DFT results

Q: What does BEEF-vdW give for a neutral S vacancy (site 3 of 5) in Cd5ZnS5Te (Cm) (36-atom cell, from the pure elements) (remark: doubtful: it includes the strain energy of another functional's geometry)?
A: The E_f is 2.3 eV.

Q: What does DFT-PBEsol give for a neutral nitrogen vacancy (site 2 of 3) in hexagonal MoNb₂Zr₃N₆ (#187) (48-atom host supercell, chemical potentials taken from the elemental phases)?
A: The E_f is 3.2 eV.